Computed values

| compound | system | theory | remark | result |
|---|---|---|---|---|
| clean Si(001)-2×1 | band of the umbrella of GeH3 bonded to Si (one mode per cell) at the reacting site after the step GeH4(g) → GeH3* + H* (at the two atoms of one dimer (bare Si and bare Si)), 2.4 nm² cell | r2SCAN+rVV10 | not checked against measurements; this method's intensities are noisy on Si and Ge, and weak ones by twofold or more; the product may have lower forms | surface-normal component of the infrared intensity per cell 91 km/mol |
| α-cristobalite SiO2(101) with 4.9 single silanols per nm² | band of the C-C stretch of CH3 bonded to C (mixed with the rock of CH3 bonded to C; bend of CH bonded to two C and Ru; one mode per cell) at the reacting site after the step O-H* + Ru(EtCp)(dmpd) → O-Ru(EtCp)* + Hdmpd (dmpd = 2,4-dimethylpentadienyl), 1.6 nm² cell | DFT (PBEsol) | not checked against measurements; the product may have lower forms; rough, from few k-points | infrared band strength per cell, summed over the two in-plane axes 0.7 km/mol |